Calculated properties

Compound  Symmetry  Functional  Remark  Formation enthalpy [eV per atom]
CuAg₃I₄  P4̄3m  PBEsol  -  -0.33
Cd₂BaP₂  P3̄m1  RPBE  doubtful: it includes the strain energy of another functional's geometry  -0.59
InAl₃N₄  Pmmm  WC  -  -0.81
Mo₂AsP  Pmn2₁  PBEsol  -  -0.48